| formula | space group | lab value | theory | ΔEf [eV per atom] |
|---|---|---|---|---|
| TlCuCd2As2Se6 | I-42m, No. 121 | - | DFT-r2SCAN | -0.4 |
| antimony selenide | P-3m1, No. 164 | Sb2Se3 (orthorhombic, Pnma): formation enthalpy -127 kJ/mol | r²SCAN+rVV10 | -0.3 |
| TaW | Pm-3m, No. 221 | - | revTPSS | -0.1 |
| KSnAsTe | P4/mbm, No. 127 | - | r²SCAN+rVV10 | -0.5 |
| BiAsO3 | Pc, No. 7 | - | r²SCAN+D4 | -1.4 |
| Hf5Se8 | C2/m, No. 12 | - | r²SCAN+rVV10 | -1.5 |
| Ca7Ti6Nb2O24 | R32, No. 155 | - | r²SCAN+rVV10 | -3.4 |
| LiErMgWN4 | Pc | - | DFT-r2SCAN | -1.2 |
| PdTe2 | R-3m | PdTe2 (P-3m1): formation enthalpy -75.75 kJ/mol, or -0.2617 eV/atom (298.15 K, solution calorimetry) | optB86b-vdW | -0.3 |
| Co6NiCuB4 | Pm, No. 6 | - | DFT-r2SCAN | -0.1 |
| zinc-blende Ge0.5Si0.5 | - | - | HSEsol | 0.0 |
| lanthanum tritelluride | Cmcm, No. 63 | - | DFT-r2SCAN | -1.2 |